Calculated properties

- Cs₄HfTe₄ (No. 121): r2SCAN+rVV10 mean Bader effective charge Q_B of Cs 0.77 e, mean Bader effective charge Q_B of Hf 1.73 e, mean Bader effective charge Q_B of Te -1.20 e
- AlAm₃O₅ (No. 140): r²SCAN mean Bader effective charge Q_B of Al 2.53 e, mean Bader effective charge Q_B of Am 1.68 e, mean Bader effective charge Q_B of O -1.51 e
- CMo₂Si₂Y₂ (No. 12): r²SCAN mean Bader effective charge Q_B of Y 1.71 e, mean Bader effective charge Q_B of Mo 0.26 e, mean Bader effective charge Q_B of Si -1.10 e, mean Bader effective charge Q_B of C -1.75 e
- C₁₆H₁₆BeN₂O₃ (No. 2): r2SCAN+rVV10 mean Bader effective charge Q_B of N -1.43 e, mean Bader effective charge Q_B of H 0.13 e, mean Bader effective charge Q_B of Be 1.74 e, mean Bader effective charge Q_B of C 0.19 e, mean Bader effective charge Q_B of O -1.33 e
- BiIn₂S₆Sc (No. 11): r2SCAN+rVV10 mean Bader effective charge Q_B of Bi 1.37 e, mean Bader effective charge Q_B of Sc 1.87 e, mean Bader effective charge Q_B of In 1.44 e, mean Bader effective charge Q_B of S -1.02 e
- C₄H₈N₁₂O₆ (No. 14): r2SCAN+rVV10 mean Bader effective charge Q_B of C 1.41 e, mean Bader effective charge Q_B of H 0.47 e, mean Bader effective charge Q_B of O -0.58 e, mean Bader effective charge Q_B of N -0.49 e
- FrK₂Po₄Ta (No. 121): r2SCAN+rVV10 mean Bader effective charge Q_B of Fr 0.72 e, mean Bader effective charge Q_B of K 0.80 e, mean Bader effective charge Q_B of Ta 1.30 e, mean Bader effective charge Q_B of Po -0.91 e
- Ba₂Ga₁₆Pt₉ (No. 71): r²SCAN mean Bader effective charge Q_B of Ba 1.26 e, mean Bader effective charge Q_B of Pt -1.28 e, mean Bader effective charge Q_B of Ga 0.56 e
- CoRu4Ga5 (P4/mmm): r²SCAN mean Bader effective charge Q_B of Co -0.24 e, mean Bader effective charge Q_B of Ru -0.58 e, mean Bader effective charge Q_B of Ga 0.51 e
- LiBi2PtO6 (P21/c): r²SCAN mean Bader effective charge Q_B of Li 0.91 e, mean Bader effective charge Q_B of Bi 2.01 e, mean Bader effective charge Q_B of Pt 1.67 e, mean Bader effective charge Q_B of O -1.10 e
- C₃Hf₄In₃Nb₂ (No. 15): r²SCAN mean Bader effective charge Q_B of Hf 1.62 e, mean Bader effective charge Q_B of Nb 1.20 e, mean Bader effective charge Q_B of In -0.81 e, mean Bader effective charge Q_B of C -2.15 e
- Pd₈PtZn₂ (No. 12): r²SCAN mean Bader effective charge Q_B of Pd -0.11 e, mean Bader effective charge Q_B of Pt -0.39 e, mean Bader effective charge Q_B of Zn 0.62 e